Computed values

linear response in r2SCAN run on TaGe in Pnma finished: λ_ep = 1.60
r2SCAN+U run on CaMnSnO4 in Imma finished: density = 4.81 g/cc, energy relative to competing phases = 52 meV atom⁻¹
DFT-r2SCAN run on CuGeAsS in R3m, (0001) surface finished: γ_surf = 0.3 J/m^2
r2SCAN+rVV10 run on Ba2PrInTe5 in Cmc21 finished: E_form = -1.6 eV atom⁻¹
DFT-r2SCAN run on NdCu₃Ni₄O₁₂ in Im3̄ finished: density = 6.79 g/cc, energy relative to competing phases = -23 meV atom⁻¹, Fermi-level density of states = 0.17 per eV per atom
phonons alone in r2SCAN, at 300 K run on Nb₃GeC in Cmcm finished: conduction-electron mean free path at room temperature calculated with r2SCAN plus any correction for spin-orbit interaction = 4.1 nm, intrinsic (phonon-limited) resistivity ρ_e-ph at room temperature (r²SCAN plus SOC correction, if any) = 46.87 micro-ohm cm
DFT-r2SCAN run on InAl₂N₃ in P6₃mc finished: E_form = -1.0 eV atom⁻¹
r2SCAN+rVV10 run on Sc₃SbO in Pm3̄m finished: net magnetic moment μ = 0.0 μ_B/atom
HSE06, on the structure from r2SCAN+U+rVV10, of the electrons alone, at long wavelengths run on LuWO₄ in P2/c finished: birefringence δ = 0.090, optical index n = 2.149
r2SCAN+rVV10 run on Fe5Ir3 in Cmmm, (112) surface finished: γ_surf = 3.0 J/m^2
DFT-r2SCAN run on Pd4GaSn in Pmn21 finished: E_form = -0.6 eV atom⁻¹
r2SCAN+rVV10 run on Pd₂AsSe in P2₁/c finished: E_form = -0.3 eV atom⁻¹
DFT-r2SCAN run on Sc₂Mg₃Ag₃ in R3m finished: net magnetic moment μ = 0.0 μ_B/atom
r2SCAN+rVV10 run on half-Heusler NbRuSb in F-43m finished: incompressibility = 187 GPa
r2SCAN+rVV10 run on CaTh2Bi3 in Immm finished: density = 9.27 g/cc, energy relative to competing phases = 1 meV atom⁻¹, E_coh = 4.66 eV atom⁻¹, Fermi-level density of states = 0.42 per eV per atom
DFT-r2SCAN run on ZrNb₅C₆ in C2/m, (1 3 1) surface finished: WF = 3.5 eV
DFT-r2SCAN run on BaAuZn₂Ge in I4mm finished: resistivity ρ at 300 K = 23 micro-ohm cm
DFT-r2SCAN run on Sc2Ni2Zn in P4/mbm finished: calculated E_gap = 0.0 eV
strained cells' levels (r2SCAN, without spin-orbit coupling) run on Cd₃Te₂S in Cc, temperature: 600, bands: hse06, carriers: electrons, doping: 19 finished: CBM deformation potential E_def = 4.5 eV
DFT-HSE06 run on Nb₃N₂ in Immm, temperature: 60 (remark: without scattering by electrons; metallic, and in good metals electrons carry most of the heat; the lattice part leaves out scattering by electrons, so may be too high) finished: κ_L along the highest-κ_L direction (BTE, HSE06, 60 K) = 205.16 W m⁻¹ K⁻¹, direction-averaged LTC in the isotopically pure limit at 60 K (phonon BTE at the HSE06 level) = 185.05 W m⁻¹ K⁻¹, 60 K lattice thermal conductivity (LTC) along a from the Peierls–Boltzmann equation using HSE06 = 193.12 W m⁻¹ K⁻¹, HSE06-BTE κ_l ∥ b at 60 K = 156.69 W m⁻¹ K⁻¹, c-axis κ_l at T = 60 K obtained by solving the BTE at the HSE06 level = 205.16 W m⁻¹ K⁻¹
r2SCAN+rVV10 run on PbSc₂Te₄ in C2/m finished: r2SCAN-BTE κ_l ∥ a at room temperature = 1.01 W m⁻¹ K⁻¹, κ_lat,b (300 K, BTE, r2SCAN) = 1.68 W m⁻¹ K⁻¹, κ_L,c(300 K) from DFT (r2SCAN) + phonon BTE = 1.16 W m⁻¹ K⁻¹, thermal-conductivity-weighted median phonon mean free path at room temperature from r2SCAN BTE calculations = 22.5 nm, average lattice thermal conductivity κ_L at room temperature without isotope scattering (Boltzmann transport equation, r2SCAN) = 1.30 W m⁻¹ K⁻¹, fractional four-phonon contribution to the inverse lifetime of heat-carrying phonons at room temperature from Boltzmann transport theory at the r2SCAN level = 8.2 %
DFT-r2SCAN run on ScIn in P4/mmm, (101) surface finished: γ_surf = 1.1 J/m^2
DFT-r2SCAN run on PdCd6 in Cmcm, (113) surface finished: WF = 4.0 eV
r2SCAN+rVV10 run on ZnGaAsS in R3m finished: density = 4.78 g/cc, energy relative to competing phases = 41 meV atom⁻¹, E_coh = 3.38 eV atom⁻¹